| crystal | symmetry | system | theory | remark | result |
|---|---|---|---|---|---|
| ZrPt4S5Se5 | Cm | Bi substituting for Se (site 2 of 5), 20% Bi | r²SCAN+D3(BJ) | - | a-axis lattice constant 31.39 Å; cell length b 3.683 Å; c 5.396 Å; ⟨dNN⟩ (dopant site, 3-fold coordination) 2.745 Å; volume change per atom -1.432 % |
| KMoPO5Cl | P4/nmm | (100) surface, 9.7 Å film | rMS-RPBEl | - | ionization energy 5.08 eV |
| Al1 Mg1 Zr2 | I4/mmm, no. 139 | neutral Mg vacancy (VMg), 32-atom supercell, referenced to the pure elements | HSE | doubtful: it includes the strain energy of another functional's geometry | defect formation energy 1.80 eV |
| Nb1 Ru4 Y3 | P4/mmm, no. 123 | - | GGA-PBEsol | - | elastic stiffness constant C33 241.5 GPa; elastic stiffness constant C44 48.73 GPa; ν (Hill average) 0.321; longitudinal sound velocity vl (polycrystalline) 5.114 km s⁻¹; polycrystalline shear wave velocity 2.626 km s⁻¹; Debye temperature derived from elastic moduli 334.1 K |
| O3 Se5 Zn4 | P4̄3m, no. 215 | - | GGA-PBEsol | doubtful: the cell and its end members may not have kept one structure | formation energy referenced to the Fm3̄m phases of ZnO₂ and ZnSe₂ 129.3 meV atom⁻¹ |
| Ag1 Cu1 F6(101̄0) | R3̄, no. 148 | 6.1 Å thick film | GGA-PBEsol | - | WF 8.45 eV |
| Al3 As1 In1 P3(010) | Cm, no. 8 | 9.9 Å thick film | N12-SX | - | theoretical bandgap energy 1.67 eV |
| Ba1 I1 S1(010) | C2/m, no. 12 | 12.7 Å thick film | HSE | - | CBM depth below vacuum 2.49 eV |